Computed values

Calculations on a (112̄0) slab of LiInAsCl (R3m) (6.3 Å thick film) with revPBE yield a surface formation energy of 0.37 J/m2. With vdW-DF-C09, we obtain for a (001) slab of ordered Zr₀.₅Ti₀.₅Si₂ (P2/c) (8.5 Å thick film) (remark: doubtful: it includes the strain energy of another functional's geometry) a surface formation energy of 2.49 J/m2. With PW91, we obtain for a (100) slab of gamma-MoNi₃ (6.2 Å thick film) (remark: doubtful: it includes the strain energy of another functional's geometry) a surface formation energy of 2.18 J/m2. With PBEsol, we obtain for a (101̄0) slab of CsTaTe₃ (P6₃/mmc) (20.7 Å thick film) a surface formation energy of 0.11 J/m2. Calculations on a (010) slab of ordered Hf₀.₅Ti₀.₅O₂ (P2₁/m) (5.8 Å thick film) with MACE-MPA-0 (machine-learned potential) (remark: doubtful) yield a surface formation energy of 0.39 J/m2. Calculations on the (001) surface of Ti2WSi6 (C222) (6.5 Å film) with PBEsol yield a surface formation energy of 2.19 J/m2. With RPBE, we obtain for a (001) slab of ZnP₂O₆ (C2/c) (7.1 Å thick film) a surface formation energy of 0.99 J/m2. With PBE, we obtain for a (110) slab of tetragonal AgGaS₂ (7.9 Å thick film) (remark: doubtful: it includes the strain energy of another functional's geometry) a surface formation energy of 0.31 J/m2. With r²SCAN, we obtain for a (100) slab of LaRuSi₃ (I4mm) (6.4 Å thick film) (remark: doubtful: it includes the strain energy of another functional's geometry) a surface formation energy of 1.33 J/m2. With r²SCAN, we obtain for a (111) slab of Li₂O (Fm3̄m) (10.7 Å thick film) (remark: doubtful: it includes the strain energy of another functional's geometry) a surface formation energy of 0.66 J/m2. With revPBE, we obtain for a (101̄0) slab of hexagonal GaP (10.1 Å thick film) a surface formation energy of 0.55 J/m2. Measurements on GaP (zinc-blende, F-43m) find a surface energy of 1.9 J/m² ((110) face). Calculations on the (11-20) surface of ZnAl (R-3m) (7.2 Å film) with WC (remark: doubtful: it includes the strain energy of another functional's geometry) yield a surface formation energy of 1.13 J/m2.